Computed values

Crystal & Space group & System & Functional & Remark & Result \\
\hline
rupture of the Si–Cl bond of the post-halogen-etch silicon model cluster Si(SiH$_{3}$)$_{3}$–Cl by HF(aq) & - & 3 extra explicit H2O, [etchant] = 1 M, associative pathway & LC-ωPBE-D3(BJ)/SMD//B3LYP-D4 & this method missed its lab check; the change with temperature is unreliable; rough, as its top isn't a saddle; a lower path may exist & log10 of the Eyring rate per bond in s⁻¹ (80 °C, 1 mol/L of etchant) 1.5 \\
amorphous HfO2 with 6.7 F per nm² & - & aniline adsorbed, 1.19 nm² cell & transition-state theory on HSE06-D3(BJ)//r2SCAN+rVV10 & not checked against measurements; includes a rearrangement of the surface; one patch of a glass that a learned potential made; the slab has a lower form & Arrhenius activation energy of molecular desorption (250 °C) 1.49 eV; log10 of the rate constant of molecular desorption in s⁻¹ (150 °C) -0.3; log10 of the rate constant of molecular desorption in s⁻¹ (250 °C) 3.1; log10 of the rate constant of molecular desorption in s⁻¹ (350 °C) 5.4; log10 of the rate constant of molecular desorption in s⁻¹ (450 °C) 7.1 \\
AlSb & F-43m & B on Sb's site, charge -2, no free-carrier scattering & HSE06 (partly with r2SCAN force constants) + T-matrix and Boltzmann transport & the same calculation in r2SCAN missed its lab check on dopants that give free carriers; the defect's scattering is probably a little low & threshold defect concentration (lowering the lattice thermal conductivity at 300 K by 10%) 2.8e+18 cm⁻³; threshold defect concentration (lowering the lattice thermal conductivity at 300 K by 50%) 5.5e+19 cm⁻³ \\
intermediate in the aqueous cleavage of the Si-N bond of SiH3-NHSiH3 (a cluster model of hydrogen-rich nitride or polysilazane) by HF & - & 3 further explicit waters, etchant at 1 mol/L, associative path; at this point: adduct & ωB97M-V/SMD//B3LYP-D4 & - & Si-N Wiberg bond order (bond to the leaving group) 0.38; intrinsic atomic orbital charge on the central Si 1.00 e; intrinsic atomic orbital charge on the leaving N -0.95 e; Si-F Wiberg bond order (new bond) 0.44 \\